Computed values

Q: What does r²SCAN+rVV10 give for ScSiBi4 [#2]?
A: The density is 8.50 g/cm³, the energy above competing phases is 69 meV/atom, the cohesive energy is 3.43 eV/atom and the states at Fermi level is 0.32 per eV per atom.

Measurements on NaBiO3 (R-3) find a density of 6.5 g/cm³ (given as relative density).
Q: What does r2SCAN give for ilmenite NaBiO3 [R-3]?
A: The density is 6.51 g/cm³, the energy above competing phases is -18 meV/atom and the cohesive energy is 3.63 eV/atom.

Task: estimate the r2SCAN result for KMn2H5 [#65].
Answer: density 2.86 g/cm³, energy above competing phases 64 meV/atom and cohesive energy 2.45 eV/atom

Task: estimate the r2SCAN result for VFeSi [Pnma].
Answer: density 6.03 g/cm³, energy above competing phases 18 meV/atom, cohesive energy 5.09 eV/atom and states at Fermi level 0.52 per eV per atom

Task: estimate the r2SCAN result for Rh3F4 [#1].
Answer: density 7.54 g/cm³, energy above competing phases 75 meV/atom, cohesive energy 4.14 eV/atom and states at Fermi level 0.32 per eV per atom

Q: What does r²SCAN+U+rVV10 give for Bi2Fe2O5 [P3]?
A: The density is 8.23 g/cm³ and the energy above competing phases is 123 meV/atom.

Task: estimate the r2SCAN result for Nb5Te4 [I4/m].
Answer: density 8.11 g/cm³, energy above competing phases 17 meV/atom, cohesive energy 5.03 eV/atom and states at Fermi level 0.57 per eV per atom

Q: What does r2SCAN give for Mg6CoFe16CrO31N [#1]?
A: The density is 4.64 g/cm³, the energy above competing phases is 60 meV/atom and the cohesive energy is 5.21 eV/atom.

Q: What does r2SCAN give for CrAu7Bi [#38]?
A: The density is 15.89 g/cm³, the energy above competing phases is 36 meV/atom, the cohesive energy is 3.31 eV/atom and the states at Fermi level is 0.36 per eV per atom.

Task: estimate the r²SCAN+rVV10 result for Ag2MnSe3S [#11].
Answer: density 6.26 g/cm³, energy above competing phases 133 meV/atom, cohesive energy 3.25 eV/atom and states at Fermi level 0.24 per eV per atom

Q: What does r2SCAN give for RhRu2O6 [#12] (spin polarisation off)?
A: The density is 7.27 g/cm³, the cohesive energy is 4.94 eV/atom and the states at Fermi level is 0.76 per eV per atom.

Q: What does SCAN give for SrSiN2 [#64]?
A: The density is 4.38 g/cm³.